NiCu₄Si₂S₇ (space group C2), pressure: 1.5 GPa by DFT (r2SCAN) → longest distance from Ni to its first shell of neighbours 2.263 Å, change in volume -1.638 %